## NaLuSe2 (sodium lutetium selenide) (space group R-3m)
r²SCAN results
average volume per atom: 24.5 A^3/atom

## Ti3RuH8 (titanium ruthenium hydride) (space group Pm-3m)
r²SCAN results
magnetic moment: 0.00 μB/atom

## GeCl4 (space group I-43m)
r²SCAN+D4 results
heat of formation: -1.12 eV atom⁻¹

## Ti2PtBi2 (space group P-3m1), no spin
r²SCAN+D4 results
heat of formation: -0.20 eV atom⁻¹

## SmPtSi (samarium platinum silicide) (space group P6_3/mmc)
GGA-PBE results
remark: 4f moments left out
magnetic moment: 0.00 μB/atom

## γ-copper(I) bromide
AFQMC on cohesion (against r²SCAN+rVV10) results
AFQMC correction to the cohesive energy: -0.11 eV atom⁻¹

## Na2PdBr5 (sodium palladium bromide) (space group P-1)
r²SCAN+rVV10 results
average volume per atom: 27.8 A^3/atom

## antifluorite copper(I) sulfide
r²SCAN results
magnetic moment: 0.00 μB/atom

## Co6NiPd (space group P63/mmc)
r²SCAN results
average volume per atom: 11.3 A^3/atom

## BaSrP2Se6 (space group P2_1), gap: HSE06, wavelength: 589, thickness: 500
r²SCAN+rVV10 with independent particles and HSE06's gap, at 589 nm results
n at 589 nm (for ħω < direct Eg): 2.59
optical birefringence at λ = 589 nm (provided ħω is below the direct bandgap): 0.120

## Hf4Zr5N9 (hafnium zirconium nitride) (space group I4/mmm)
r²SCAN results
average volume per atom: 11.9 A^3/atom

## AgCoF3 (silver cobalt fluoride) (space group Cmmm)
r²SCAN+U results
calculated direct band gap: 1.92 eV